* Ag substituting for Cu at the (211) twin boundary in θ-CuAl2, substituting for Cu 0.7 Å from the boundary plane, one solute atom per 0.74 nm²: r2SCAN (remark: not checked against measurements) segregation energy from a substitutional site in bulk CuAl2 (negative if bound) -0.17 eV